Within rev-vdW-DF2, an ordered monolayer of the sulfonic acid C18H38O3S (R-SO3H → RSO3* + ½ H2, R = octadecyl) on bare (0001)-oriented ruthenium surface (3.17 molecules/nm², 1 per cell) (remark: this kind of calculation missed its lab check; such changes were mostly too negative) is found to have a Φ$_{coated}$ − Φ$_{uncoated}$ of -2.47 eV.
the reaction TiCpNCl* → TiCpCl* + N* on N/Ti-terminated TiN(100) was studied in rev-vdW-DF2 (remark: this method missed its lab check), where its activation barrier relative to the adsorbed reactant equals 2.51 eV.
An O atom (bonded to 1 Ga and 2 Zn; 3.39 Å from the defect) at an O vacancy holding two H (charge +2; as one H on metal and a hydroxyl; the missing O was bonded to 1 Ga and 3 Zn; nearest metals Zn at 1.8 Å, Zn at 1.9 Å, Zn at 2.7 Å, Ga at 3.1 Å and In at 3.4 Å) in amorphous-phase InGaZnO$_{4}$ was studied in r²SCAN (remark: not checked against measurements; a learned potential made the glass; without the cell's charged background, about 0.2 eV higher per unit of positive charge; with the core hole its sign may differ), where its O 1s binding energy shift without final-state effects, relative to the O average in the defect-free film equals -0.56 eV and its initial-state oxygen 1s core-electron binding energy minus that of the same atom without the defect equals 0.18 eV.
Within ωB97M-V//ωB97X-D3(BJ), the gas-phase reaction Sn(SH)$_{4}$⁻ → Sn(SH)$_{3}$ + SH⁻ (remark: not checked against measurements) is found to have a dissociation energy D_0 of 2.14 eV.
Within rev-vdW-DF2, Al(C$_{4}$H$_{10}$O)Cl$_{3}$ in the solid state (where C$_{4}$H$_{10}$O has the SMILES string CCOCC) (molecular crystal in the P21/c structure, primitive cell of 4 formula units) (remark: this method missed its lab check on differences between like compounds; melting and decomposition are ignored; this method overstates metal-organics' vapor pressures, on average over tenfold; this functional's sublimation energies depend on the pseudopotentials) is found to have a log10 of the vapor pressure in Pa at 25 °C of -1.1, a log10 of the vapor pressure in Pa at 50 °C of 0.2, a log10 of the vapor pressure in Pa at 100 °C of 2.2, a log10 of the vapor pressure in Pa at 150 °C of 3.8 and a temperature for a sublimation pressure of 1 Torr of 371 K.
the gas-phase dissociative ionization e⁻ + MePO3H2 → PO(OH)2⁺ + CH3 + 2 e⁻ (parent molecule: methylphosphonic acid) was studied in r2SCAN-D4//ωB97X-D3(BJ) (remark: not checked against measurements), where its thermochemical threshold at 0 K equals 11.79 eV.
an isolated pair of neutral Ni and Pd atoms (lowest electronic state found, relative to the separate atoms) was studied in scalar-relativistic Hartree-Fock (remark: not checked against measurements), where its pair interaction energy at an interatomic distance of 1.3 Å equals 35.52 eV, its pair interaction energy at an interatomic distance of 1.4 Å equals 23.27 eV, its pair interaction energy at an interatomic distance of 1.5 Å equals 14.96 eV, its pair interaction energy at an interatomic distance of 1.6 Å equals 9.505 eV, its pair interaction energy at an interatomic distance of 1.8 Å equals 3.514 eV and its pair interaction energy at an interatomic distance of 2 Å equals 0.996 eV.
Within ωB97M-V/SMD//B3LYP-D4 with no outer waters, [Zn(H$_{2}$O)$_{6}$]²⁺(aq) + C$_{2}$H$_{3}$N$_{3}$(aq) ⇌ [Zn(C$_{2}$H$_{3}$N$_{3}$)(H$_{2}$O)$_{5}$]²⁺(aq) + H$_{2}$O (ligand, in any protonation state: 1,2,4-triazole) (remark: this method missed its lab check; the method's mean absolute error on like measurements is 8.1 log units) is found to have a log₁₀ K$_{bind}$ (25 °C) of 1.4 and a ΔG°_rxn(25 °C) of -8.1 kJ/mol.